Calculated properties

When Sn substituting for Bi (site 1 of 3) in HfZr3Bi4 in Pmmn (1 in 16) is calculated with HSE06, the density of states N(E) averaged over approximately E_F ± 0.4 eV is 0.463 states/eV per atom.

When Au3Cu5Sn8 in P-3m1 is calculated with LDA, the density of states N(E) averaged over approximately E_F ± 0.4 eV is 0.348 states/eV per atom.

We ran MS0 on the point defect Li_Ta in Ta2AlC MAX phase (1/16 substitution) and found that its density of states N(E) averaged over approximately E_F ± 0.4 eV is 0.290 states/eV per atom.

When In3GaTe4 in Cmmm is calculated with HSE06, the density of states N(E) averaged over approximately E_F ± 0.4 eV is 0.378 states/eV per atom.

When the point defect Zn_Al (site 1 of 3) in AgAl in P3m1 (16.7% Zn-doped) is calculated with LDA, the density of states N(E) averaged over approximately E_F ± 0.4 eV is 0.305 states/eV per atom.

When Hf substituting for Ta (site 2 of 4) in Ta4Nb4AsP7 in Cm (1 in 8) is calculated with PBEsol, the density of states N(E) averaged over approximately E_F ± 0.4 eV is 0.324 states/eV per atom.

When La12AlSn3 in P4/mmm is calculated with LDA, the density of states N(E) averaged over approximately E_F ± 0.4 eV is 1.122 states/eV per atom.

When a neutral Mo vacancy (next to 3 S and 3 Se) in TaMoS3Se in P3m1 (36-atom cell) is calculated with r2SCAN+rVV10, the density of states N(E) averaged over approximately E_F ± 0.4 eV is 0.496 states/eV per atom.